Computed values

Task: estimate the transition-state theory on r²SCAN+rVV10 result for HfCl4 adsorbed on a full inhibitor layer of trimethoxy(propyl)silane (bound by Si(nPr)(OMe)3 → SiC6H15O3* + ½ H2; 1.9 per nm²) on bare Ru(0001) slab (lateral cell area: 1.57 nm²) (remark: not checked against measurements; with estimated vibrations).
Answer: log10 A (s⁻¹), molecular desorption, 250 °C 17.6

Q: What does transition-state theory on r²SCAN+rVV10 give for MoCl5 adsorbed on a full inhibitor layer of acetylacetone (enol) (bound by Hacac + OH* → C5H7O2* + H2O; 3.1 per nm²) on amorphous Ta2O5 with 4.7 OH per nm² (1.27 nm² cell) (remark: not checked against measurements; one patch of a glass that a learned potential made; the slab has a lower form; with estimated vibrations)?
A: The log10 A (s⁻¹), molecular desorption, 400 °C is 17.4 and the log10 of the rate constant for non-dissociative desorption in s⁻¹ at 550 °C is 11.5.

Q: What does transition-state theory on r²SCAN+rVV10 give for H2 adsorbed on a full inhibitor layer of butyl(dimethylamino)dimethylsilane (bound by SiMe2(nBu)(NMe2) → SiC8H20N* + ½ H2; 2.0 per nm²) on bare W(110) slab (lateral cell area: 1.48 nm²) (remark: this method missed its lab check on layers' densities and losses)?
A: The log10 A (s⁻¹), molecular desorption, 250 °C is 11.1, the log10 of the rate constant for non-dissociative desorption in s⁻¹ at 150 °C is 11.4, the log10 of the rate constant for non-dissociative desorption in s⁻¹ at 250 °C is 11.4, the log10 of the rate constant for non-dissociative desorption in s⁻¹ at 350 °C is 11.3 and the log10 of the rate constant for non-dissociative desorption in s⁻¹ at 450 °C is 11.3.

Q: What does transition-state theory on r²SCAN+rVV10 give for H2 adsorbed on a-SiO2 at 4.1 OH nm⁻² with surface-bound O-Co(CO)2* from the CpCo(CO)2 + O-H* ligand-exchange step with cyclopentadiene elimination (lateral cell area: 1.45 nm²) (remark: not checked against measurements; one patch of a glass that a learned potential made; the precursor's own reaction is doubtful; the slab has a lower form)?
A: The log10 A (s⁻¹), molecular desorption, 250 °C is 11.8, the log10 of the rate constant for non-dissociative desorption in s⁻¹ at 150 °C is 12.4, the log10 of the rate constant for non-dissociative desorption in s⁻¹ at 250 °C is 12.3, the log10 of the rate constant for non-dissociative desorption in s⁻¹ at 350 °C is 12.2 and the log10 of the rate constant for non-dissociative desorption in s⁻¹ at 450 °C is 12.1.